Calculated properties

Task: estimate the PBEsol result for InGa2Al3P6 (Cm).
Answer: mean distance from the P site to its 4 nearest neighbours 2.394 Å

Q: What does PBE give for silver(I) phosphate (Ag3PO4) (C2/c)?
A: The mean distance from the P site to its 4 nearest neighbours is 1.566 Å.